Computed values

Task: estimate the PET-MAD-S 1.6 (machine-learned potential) result for Ti2W5 (space group Fmmm, orthorhombic) (+1.5% uniaxial strain along [001]).
Answer: strain-induced change in total energy 2.342 meV per atom and uniaxial stress σ (positive in tension) 3.131 GPa